{"formula": "intermediate of the gas-phase silylation Rh(C2H4)2(acac) + Si2H6 → Rh(C2H4)2(SiH3) + SiH3OC(CH3)(CHC(CH3)(O))", "case": "singlet, whose only reacting bonds are the old Rh-O and the new Rh-Si; acac: acetylacetonate", "xc": "PW6B95-D3(BJ)//ωB97X-D3(BJ)", "remark": "not checked against measurements", "enthalpy relative to the separated reactants at 298 K [kJ/mol]": -47.1}
{"formula": "AlMeCl2 adsorbed on bare Cu(111)", "case": "coverage 1.14 per nm², intact", "xc": "r²SCAN+rVV10", "minimum Al-Cu distance between adsorbate Al and surface Cu [Å]": 2.48, "minimum Cl-Cu distance between adsorbate Cl and surface Cu [Å]": 2.46, "largest change in aluminum-chlorine bond length on adsorption [Å]": 0.146, "largest change in aluminum-carbon bond length on adsorption [Å]": 0.022, "largest change in carbon-hydrogen bond length on adsorption [Å]": 0.002}
{"formula": "zero-bias junction of w-Zn₀.₆₇Mg₀.₃₃O(0001) with Ti-terminated TiN(111) on both sides", "case": "8 cation planes thick, ordered alloy with zigzag chains of the rarer cation, rock-salt TiN strained to fit the film, single domain", "xc": "spin-polarized r²SCAN+rVV10 on geometries relaxed without spin", "remark": "the same calculation in HSE06 missed its lab check; the electrode is strained by up to 6.1%; an interface reacted; carriers spilled into the film in r2SCAN+rVV10, so barriers and fields reflect a pinned band edge, not the interface", "electron barrier height for polarization directed away from the interface [eV]": -1.21, "EC − EF at the interface that the polarisation points towards [eV]": 0.39, "Φp (P pointing away from the interface) [eV]": 3.33, "p-type SBH (polarization into the interface) [eV]": 1.72}
{"formula": "amorphous TiO₂ surface with an OH density of 4.1 nm⁻²", "case": "inhibitor layer of (dimethylamino)trimethylsilane (bound by SiMe3(NMe2) + H* → SiC3H9* + C2H7N), 1.46 nm² cell", "xc": "optB88-vdW//r²SCAN+rVV10", "remark": "r2SCAN+rVV10 missed its lab check on layers' densities and losses; one patch of a glass that a learned potential made", "reaction energy per newly adsorbed molecule as the surface density rises from 0 to 0.7 molecules/nm² [eV]": -1.32, "reaction energy per newly adsorbed molecule as the surface density rises from 0.7 to 1.4 molecules/nm² [eV]": -1.02, "reaction energy per newly adsorbed molecule as the surface density rises from 1.4 to 2 molecules/nm² [eV]": -1.19, "reaction energy per newly adsorbed molecule as the surface density rises from 2 to 2.7 molecules/nm² [eV]": -1.00, "reaction energy per newly adsorbed molecule as the surface density rises from 2.7 to 3.4 molecules/nm² [eV]": -1.09}
{"formula": "W(CO)₆ adsorbed on a bare amorphous InGaZnO₄ slab", "case": "coverage 0.86 per nm², intact", "xc": "r²SCAN+rVV10", "remark": "not checked against measurements; one small patch, and a learned potential made the glass; a bond of the surface opens", "Ead (negative values indicate attraction to the surface) [eV]": -1.41}
{"formula": "monoclinic HfO₂", "case": "Ruᵢ, net spin 1 μB at charge +1 and 0 μB at charge 0", "xc": "DD-r²SCAN", "remark": "such values missed their lab check", "lattice relaxation energy in charge state +1, starting from the relaxed structure of charge state 0 [eV]": 0.94, "Huang–Rhys factor S for relaxation in charge state +1 from the geometry of charge state 0": 27, "effective vibrational quantum ħΩ at charge +1 along the generalized coordinate Q between charge states +1 and 0 [meV]": 28, "lattice relaxation energy in charge state 0, starting from the relaxed structure of charge state +1 [eV]": 0.95, "Huang–Rhys factor S for relaxation in charge state 0 from the geometry of charge state +1": 27, "effective vibrational quantum ħΩ at charge 0 along the generalized coordinate Q between charge states +1 and 0 [meV]": 28}
{"formula": "interstitial O in amorphous In-Ga-Zn oxide (In:Ga:Zn = 2:1:1)", "case": "at a site where it rests at charge 0 as a peroxide ion, with O bonded to Zn at 2.09 Å, Zn at 2.13 Å, In at 2.36 Å, and O bonded to Ga at 1.95 Å, Zn at 2.08 Å, In at 2.36 Å", "xc": "HISS", "remark": "a learned potential made the glass; not checked against measurements, and a related check on crystals missed; one site in one model; includes a lasting rearrangement of the glass", "transition level ε(0/2-) measured down from the CBM [eV]": 1.38, "transition level ε(0/2-) measured from the VBM [eV]": 1.98}
{"formula": "reaction Ru(PhEt)(chd)* + O* → Ru(cyclo[C(CH2CH2)CHCHCHCHCH])(chd)* + OH* on Ru(10-15)", "case": "PhEt: ethylbenzene, chd: 1,3-cyclohexadiene", "xc": "harmonic transition-state theory on RPBE//rev-vdW-DF2", "remark": "a bond is so stretched that an adsorbate may be little more than its pieces; the barrier may be far too high, as the path may not begin at the reactant's lowest pose", "log10 of the forward rate constant in s⁻¹ at 200 °C, per site at unit coverages": -13.1, "log10 of the forward rate constant in s⁻¹ at 300 °C, per site at unit coverages": -8.7, "log10 of the forward rate constant in s⁻¹ at 400 °C, per site at unit coverages": -5.7, "common logarithm of the rate constant of the back reaction in s⁻¹ per site, at 300 °C and unit coverages": -2.9}
{"formula": "gas-phase dissociative electron attachment e⁻ + BMeBr2 → BMeBr + Br⁻", "xc": "r²SCAN-D4//ωB97X-D3(BJ)", "remark": "not checked against measurements", "thermochemical threshold at 0 K [eV]": 0.96}
{"formula": "monoclinic (P21/c) ZrO2 with La on 6.25% of the cation sites and F on 3.12% of the anion sites", "case": "stress-free, one quasi-random Zr30La2O62F2 cell", "xc": "r²SCAN+rVV10", "monoclinic angle β [degrees]": 98.7, "cell volume normalized per cation site [Å³]": 35.82}
{"formula": "B2 C2 Y1", "sg": "P4/mbm", "case": "r2SCAN structure", "xc": "LAK", "vF (Fermi-surface average) [×10⁵ m/s]": 8.24}
{"formula": "Si-terminated bare CoSi₂(111) surface (outermost trilayer Si-Co-Si)", "case": "surface Si atom (bonded to 3 Co, and to N of the adsorbate; 0.2 Å above the adsorbate-free surface's top heavy atom) beside intact adsorbed SiH2(NHtBu)2, coverage 0.91 per nm²", "xc": "RPBE ΔSCF on r²SCAN+rVV10 geometries", "remark": "its lab check passed, but had no case like this; at best metastable, as a reacted form is lower", "Fermi-referenced Si 2p3/2 XPS binding energy calibrated to a single measured peak [eV]": 99.46, "binding energy offset of the silicon 2p3/2 photoemission peak from the substrate's own peak [eV]": -0.04}